Calculated properties

SnPtS<sub>2</sub>Se<sub>2</sub> (Pm), Ga<sub>Sn</sub> center, sublattice concentration 1/4 / PBE+D3(BJ) / substitutional energy 0.19 eV
Al3P2As (Imm2), (010) surface, 17.8 Å film / HSE06@PBE / ionization energy 5.92 eV
CaCuP (P63/mmc) / DFT-LDA (remark: doubtful: it includes the strain energy of another functional's geometry) / E<sub>form</sub> -0.93 eV per atom
InAl<sub>2</sub>As<sub>3</sub> (P3m1) / DFT (PBEsol) / mean atomic volume 24.6 Å³ per atom